DFT results

diamond cubic silicon in Fd-3m, cubic, complex formed by a substitutional Pt dopant and a substitutional Sn dopant, charge +1, spin 1/2, about Cs symmetry, nucleus: Si with 4 Si at 2.35 Å, 3.76 Å from the atom with the most spin, mean of 2 alike by PBEsol on HSE06 geometries (remark: the isotropic part lacks core polarization) -> isotropic hyperfine constant a(²⁹Si) -16.1 MHz, anisotropic ²⁹Si hyperfine constant b (A∥ = a + 2b) -3.72 MHz
3C-silicon carbide in F-43m, cubic, Au-for-Si substitution, 3C polytype, charge 0, spin 3/2, about Td symmetry, nucleus: Si with 4 C at 1.89 Å, 5.34 Å from the atom with the most spin, mean of 12 alike by PBEsol on HSE06 geometries (remark: the isotropic part lacks core polarization) -> isotropic hyperfine constant a(²⁹Si) 0.41 MHz, anisotropic ²⁹Si hyperfine constant b (A∥ = a + 2b) -0.04 MHz